Simulation summary

| Formula | Case | Theory | Remark | E_v of the slab's upper half relative to E_vac [eV] | LUMO level of the upper half of the slab relative to vacuum [eV] |
|---|---|---|---|---|---|
| (0001) surface of GaN, three quarters of its topmost gallium atoms capped by NH2 and the remainder by NH3, following adsorption of 7.6 HF per square nanometer | cell area 1.05 nm² | r2SCAN+rVV10 | the polar slab has an unscreened field | -5.69 | -2.34 |
| diamond(100)-(2×1), with one H on each dimer atom, after replacing 15.8 H per nm² by Br | cell area 1.01 nm² | HSE06//r2SCAN+rVV10 | a rebuilt layer, which a real surface needn't reach; r2SCAN+rVV10 missed its lab check on level shifts | -5.90 | -3.69 |
| rearranged OH-bearing amorphous Al2O3 slab with 3.6 Cl atoms per nm² in place of OH | cell area 1.11 nm² | r2SCAN+rVV10 | a rebuilt layer, which a real surface needn't reach; one patch of a glass that a learned potential made | -7.79 | -3.09 |
| initially bare Si(111)-(2×2) adatom–rest-atom surface after adsorption of 5.9 HCl per nm² | cell area 1.53 nm² | HSE06//r2SCAN+rVV10 | a rebuilt layer, which a real surface needn't reach; r2SCAN+rVV10 missed its lab check on level shifts | -5.79 | -4.08 |
| HCl/GaAs(110) (8.9 molecules nm⁻² adsorbed on the clean surface) | cell area 1.35 nm² | r2SCAN+rVV10 | a rebuilt layer, which a real surface needn't reach; this method missed its lab check on level shifts | -5.54 | -3.91 |
| Ge(100) 2×1 with both atoms of every dimer bearing one H, after 1.6 HCl per nm² have adsorbed | cell area 1.28 nm² | r2SCAN+rVV10 | a rebuilt layer, which a real surface needn't reach; this method missed its lab check on level shifts | -5.46 | -3.90 |
| fluorinated anatase TiO2(001) with 4.7 terminal F per nm², after replacement of 1.6 O per nm² by 2 F each | cell area 1.28 nm² | r2SCAN+rVV10 | a rebuilt layer, which a real surface needn't reach | -8.91 | -6.11 |
| clean 4H-SiC(11-20) after uptake of 7.5 HF/nm² | cell area 1.07 nm² | HSE06//r2SCAN+rVV10 | r2SCAN+rVV10 missed its lab check on level shifts | -7.31 | -3.25 |